Simulation summary

| formula | case | theory | remark | result |
|---|---|---|---|---|
| amorphous In-Ga-Zn-O (In:Ga:Zn = 5:1:6) | In atom (bonded to 5 O at 2.08 to 2.18 Å), defect-free, melt-quenched sample 2 | LAK on r2SCAN geometries | such values missed their lab check, which had only other elements; a learned potential made the glass | quadrupole coupling C_Q of ¹¹⁵In 171 MHz |
| amorphous In-Zn-O with In:Zn = 1:1 | In atom (bonded to 6 O; 2.68 Å from the defect) at interstitial H (charge +1; as a hydroxyl; nearest metals Zn at 2.2 Å, Zn at 2.4 Å, Zn at 2.5 Å, In at 2.6 Å and In at 2.7 Å) | HSE06 on r2SCAN geometries | such values missed their lab check, which had only other elements; a learned potential made the glass; includes a lasting rearrangement of the glass; the sign means little, as η is near 1 | quadrupole coupling C_Q of ¹¹⁵In -137 MHz |
| amorphous form of In₂O₃ | In atom (bonded to 6 O at 2.06 to 2.53 Å), defect-free, melt-quenched sample 4 | LAK on r2SCAN geometries | such values missed their lab check, which had only other elements; a learned potential made the glass | quadrupole coupling C_Q of ¹¹⁵In 224 MHz |
| amorphous In-Ga-Zn-O (In:Ga:Zn = 2:2:1) | In atom (bonded to 6 O at 2.14 to 2.32 Å), defect-free, melt-quenched sample 1 | r2SCAN with semicore states | such values missed their lab check, which had only other elements; a learned potential made the glass | quadrupole coupling C_Q of ¹¹⁵In 129 MHz |
| amorphous In-Ga-Zn-O (In:Ga:Zn = 3:1:2) | In atom (bonded to 4 O at 2.06 to 2.13 Å), defect-free, melt-quenched sample 2 | LAK on r2SCAN geometries | such values missed their lab check, which had only other elements; a learned potential made the glass | quadrupole coupling C_Q of ¹¹⁵In -207 MHz |
| amorphous In-Ga-Zn oxide (In:Ga:Zn = 10:1:1) | In atom (bonded to 5 O at 2.08 to 2.23 Å) (the lower in coupling of 2 such), defect-free, quenched sample 4 | r²SCAN | such values missed their lab check, which had only other elements; a learned potential made the glass | quadrupole coupling C_Q of ¹¹⁵In -181 MHz; field-gradient asymmetry η 0.70 |
| amorphous In-Ga-Zn oxide (In:Ga:Zn = 1:2:1) | In atom (bonded to 5 O; 2.81 Å from the defect) at an O vacancy holding one H (charge +1; as H on metal; the missing O was bonded to 2 In and 1 Ga; nearest metals In at 2.0 Å, In at 2.1 Å, Ga at 3.0 Å, In at 3.3 Å and Zn at 3.3 Å) | HSE06 on r2SCAN geometries | such values missed their lab check, which had only other elements; a learned potential made the glass | quadrupole coupling C_Q of ¹¹⁵In 313 MHz |
| amorphous In-Ga-Zn-O (In:Ga:Zn = 4:2:3) | In atom (bonded to 4 O; to 5 O without the defect; 2.73 Å from the defect) at an O vacancy holding one H (charge +1; as H on metal; the missing O was bonded to 3 In and 1 Zn; nearest metals In at 2.1 Å, In at 2.3 Å, Zn at 2.4 Å, In at 2.7 Å and Zn at 3.1 Å) | LAK on r2SCAN geometries | such values missed their lab check, which had only other elements; a learned potential made the glass; the sign means little, as η is near 1 | quadrupole coupling C_Q of ¹¹⁵In -89 MHz |
| non-crystalline InGaZnO₄ formed by cooling at 3 kelvin per picosecond | In atom (neighbours O at 2.06, 2.10, 2.16, 2.28 and 2.29 Å; H at 1.95 Å; nearest metal Ga at 2.99 Å; 1.95 Å from the defect) at an O vacancy holding one H (charge +1; as H on metal; the missing O was bonded to 3 In and 1 Zn; nearest metals In at 2.1 Å, In at 2.1 Å, In at 2.5 Å, Zn at 2.7 Å and Ga at 3.1 Å) | HSE06 on r2SCAN geometries | such values missed their lab check, which had only other elements; a learned potential made the glass | quadrupole coupling C_Q of ¹¹⁵In -174 MHz; field-gradient asymmetry η 0.72 |
| amorphous In-Zn oxide (In:Zn = 1:2) | In atom (bonded to 5 O at 2.03 to 2.35 Å), defect-free, quenched sample 2 | r2SCAN with semicore states | such values missed their lab check, which had only other elements; a learned potential made the glass | quadrupole coupling C_Q of ¹¹⁵In 269 MHz |
| amorphous In-Ga-Zn-O (In:Ga:Zn = 2:1:1) | In atom (bonded to 5 O at 2.05 to 2.17 Å), defect-free, melt-quenched sample 2 | LAK on r2SCAN geometries | such values missed their lab check, which had only other elements; a learned potential made the glass; the sign means little, as η is near 1 | quadrupole coupling C_Q of ¹¹⁵In -169 MHz |
| amorphous In-Ga oxide (In:Ga = 1:1) | In atom (bonded to 5 O; 3.61 Å from the defect) at an O vacancy holding one H (charge +1; as H on metal; the missing O was bonded to 1 In and 2 Ga; nearest metals Ga at 1.8 Å, Ga at 2.2 Å, In at 2.5 Å, Ga at 2.8 Å and In at 3.6 Å) | r²SCAN | such values missed their lab check, which had only other elements; a learned potential made the glass | quadrupole coupling C_Q of ¹¹⁵In 165 MHz; field-gradient asymmetry η 0.87 |
| amorphous In-Ga-Zn-O (In:Ga:Zn = 1:3:2) | In atom (bonded to 5 O; to 6 O without the defect; 2.76 Å from the defect) at an O vacancy holding one H (charge +1; as H on metal; the missing O was bonded to 1 In, 1 Ga and 2 Zn; nearest metals Ga at 1.7 Å, Zn at 2.1 Å, Zn at 2.3 Å, In at 2.8 Å and Ga at 3.5 Å) | LAK on r2SCAN geometries | such values missed their lab check, which had only other elements; a learned potential made the glass | quadrupole coupling C_Q of ¹¹⁵In 350 MHz |
| amorphous In-Ga-Zn-O (In:Ga:Zn = 3:1:1) | In atom (with a share of the trapped electrons; neighbours O at 2.18, 2.19, 2.25, 2.26 and 2.63 Å; nearest metal In at 2.81 Å; 2.8 Å from the defect) at interstitial H (charge -1; as a hydroxyl; nearest metals In at 2.5 Å, Zn at 2.7 Å, In at 2.7 Å, In at 2.8 Å and In at 3.1 Å) | LAK on r2SCAN geometries | such values missed their lab check, which had only other elements; a learned potential made the glass; it may ionize in a larger cell; metals trap two of the electrons, and in HSE06 such forms are almost never as stable as charge +1; includes a lasting rearrangement of the glass; the sign means little, as η is near 1 | quadrupole coupling C_Q of ¹¹⁵In 133 MHz; field-gradient asymmetry η 0.97 |
| amorphous In-Ga-Zn oxide (In:Ga:Zn = 4:1:1) | In atom (bonded to 5 O; 3.57 Å from the defect) at interstitial H (charge -1; as H on metal; nearest metals In at 1.9 Å, Zn at 2.0 Å, In at 2.0 Å, Ga at 3.2 Å and In at 3.5 Å) | LAK on r2SCAN geometries | such values missed their lab check, which had only other elements; a learned potential made the glass; usually not the lowest form at this charge | quadrupole coupling C_Q of ¹¹⁵In -153 MHz |
| amorphous In-Ga-Zn-O (In:Ga:Zn = 1:1:2) | In atom (bonded to 5 O and 1 H; to 5 O without the defect; 1.95 Å from the defect) at an O vacancy holding one H (charge +1; as H on metal; the missing O was bonded to 1 In and 2 Zn; nearest metals Zn at 1.8 Å, In at 2.0 Å, Zn at 2.8 Å, Zn at 2.9 Å and Zn at 3.0 Å) | LAK on r2SCAN geometries | such values missed their lab check, which had only other elements; a learned potential made the glass | quadrupole coupling C_Q of ¹¹⁵In 251 MHz |
| amorphous In-Ga-Zn-O (In:Ga:Zn = 2:1:3) | In atom (bonded to 5 O; 2.89 Å from the defect) at interstitial H (charge +1; as a hydroxyl; nearest metals Zn at 2.3 Å, Zn at 2.4 Å, Ga at 2.5 Å, In at 2.9 Å and In at 2.9 Å) | HSE06 on r2SCAN geometries | such values missed their lab check, which had only other elements; a learned potential made the glass | quadrupole coupling C_Q of ¹¹⁵In 183 MHz |
| amorphous In-Zn-O with In:Zn = 1:5 | In atom (bonded to 5 O; 3.74 Å from the defect) at an O vacancy holding two H (charge +2; as one H on metal and a hydroxyl; the missing O was bonded to 1 In and 3 Zn; nearest metals Zn at 1.9 Å, Zn at 2.2 Å, In at 2.3 Å, Zn at 2.8 Å and Zn at 3.1 Å) | r²SCAN | such values missed their lab check, which had only other elements; a learned potential made the glass | quadrupole coupling C_Q of ¹¹⁵In 248 MHz; field-gradient asymmetry η 0.62 |
| amorphous In-Zn-O with In:Zn = 2:1 | In atom (bonded to 5 O; 3.56 Å from the defect) at an O vacancy holding one H (charge +1; as H on metal; the missing O was bonded to 4 In; nearest metals In at 2.1 Å, In at 2.2 Å, In at 2.6 Å, In at 3.0 Å and In at 3.5 Å) | r²SCAN | such values missed their lab check, which had only other elements; a learned potential made the glass | quadrupole coupling C_Q of ¹¹⁵In 333 MHz; field-gradient asymmetry η 0.76 |
| amorphous In-Ga-O with In:Ga = 1:5 | In atom (bonded to 5 O; 3.88 Å from the defect) at interstitial H (charge -1; as H on metal; nearest metals Ga at 1.6 Å, Ga at 2.0 Å, Ga at 2.4 Å, In at 3.1 Å and Ga at 3.2 Å) | r²SCAN | such values missed their lab check, which had only other elements; a learned potential made the glass; usually not the lowest form at this charge | quadrupole coupling C_Q of ¹¹⁵In 168 MHz; field-gradient asymmetry η 0.62 |
| amorphous In-Ga-O with In:Ga = 2:1 | In atom (bonded to 6 O; 3.73 Å from the defect) at an O vacancy (charge 0; the missing O was bonded to 4 In; nearest metals In at 1.9 Å, In at 2.1 Å, In at 2.2 Å, In at 2.6 Å and In at 3.6 Å) | LAK on r2SCAN geometries | such values missed their lab check, which had only other elements; a learned potential made the glass; it may ionize in a larger cell | quadrupole coupling C_Q of ¹¹⁵In -194 MHz |
| amorphous In-Zn-O with In:Zn = 5:1 | In atom (bonded to 5 O; to 6 O without the defect; 2.32 Å from the defect) at an O vacancy (charge +2; the missing O was bonded to 4 In; nearest metals In at 2.1 Å, In at 2.2 Å, In at 2.3 Å, In at 2.3 Å and In at 3.4 Å) | HSE06 on r2SCAN geometries | such values missed their lab check, which had only other elements; a learned potential made the glass; includes a lasting rearrangement of the glass | quadrupole coupling C_Q of ¹¹⁵In -237 MHz |
| amorphous In-Ga-Zn-O (In:Ga:Zn = 5:1:3) | In atom (bonded to 6 O; 2.68 Å from the defect) at interstitial H (charge +1; as a hydroxyl; nearest metals In at 2.5 Å, In at 2.6 Å, In at 2.7 Å, In at 2.7 Å and In at 3.0 Å) | LAK on r2SCAN geometries | such values missed their lab check, which had only other elements; a learned potential made the glass | quadrupole coupling C_Q of ¹¹⁵In -86 MHz |
| amorphous In-Zn-O with In:Zn = 1:3 | In atom (bonded to 6 O; 3.25 Å from the defect) at interstitial H (charge +1; as a hydroxyl; nearest metals Zn at 2.4 Å, Zn at 2.5 Å, Zn at 2.5 Å, Zn at 2.5 Å and In at 2.6 Å) | HSE06 on r2SCAN geometries | such values missed their lab check, which had only other elements; a learned potential made the glass | quadrupole coupling C_Q of ¹¹⁵In -252 MHz |